| crystal | space group | case | functional | mean NN distance [Å] | vertical distance between the film's topmost and bottommost nuclei [Å] | minimum interatomic distance [Å] |
|---|---|---|---|---|---|---|
| TiPtGa | P63/mmc | (11-20) surface, 4.4 Å film | r²SCAN | 2.683 | 2.830 | 2.658 |